Computed values

At the r²SCAN level, an O atom (bonded to 3 Ga at 1.90 to 1.98 Å) in glassy Ga2O3 (pristine structure from quench run 8) (remark: such values missed their lab check; a learned potential made the glass) shows a quadrupole coupling C_Q of ¹⁷O of 5.51 MHz and a field-gradient asymmetry η of 0.49.
At the r²SCAN level, BP (F-43m) with C on 6.25% of the B sites (2.7×10²¹ cm⁻³) (periodic array of neutral dopants, at the undoped r2SCAN lattice, no spin-orbit coupling) (remark: the same calculation in HSE06 missed its lab check) shows a computed change in the band gap on doping (between the host-like band edges) of -0.071 eV.